Formula & Space group & Case & Method & Remark & Direct multiphonon electron capture cross-section at 300 K, charge state -1 [cm²] & Direct multiphonon electron capture cross-section at 150 K, charge state -1 [cm²] & Direct multiphonon electron capture cross-section at 450 K, charge state -1 [cm²] & Nonradiative electron capture coefficient at 300 K, direct multiphonon emission, for a center initially in charge state -1 [cm³/s] & Apparent activation energy for thermally activated electron capture, from σ$_{n}$(T) near 300 K, capture at charge -1 [eV] \\
\hline
BN & F$\bar{4}$3m & boron-site nickel (Ni$_\text{B}$), net spin 2 μB at charge -1 and 1 μB at charge -2 & HSE06 + one-dimensional multiphonon theory & such values missed their lab check badly, and real capture can be far faster & 7.9e-18 & 1.2e-18 & 1.9e-17 & 1.4e-10 & 0.06 \\